Formula; Case; Theory; Remark; +2/0 trap level above the GaAs valence band edge [eV]; Thermodynamic transition level (+2/0), energy below the conduction band edge of GaAs [eV]; Thermodynamic transition level ε(+2/0) relative to the valence band maximum of amorphous Al2O3 [eV]; Energy from the +2/0 transition level up to the amorphous Al2O3 CBM [eV]
substitutional Ga on an As site near the Al2O3/GaAs(001) interface with As-terminated GaAs; 1.5 Å into the GaAs from interface 2, the lower As-terminated (001) face of GaAs against Al2O3, at a site bonded to 1 Al + 1 As + 2 Ga; HSE06 hybrid DFT; "one site in one model; includes a wider rearrangement of the stack; not converged with the cell's size; this method missed its lab check"; 0.35; 0.90; 4.00; 1.44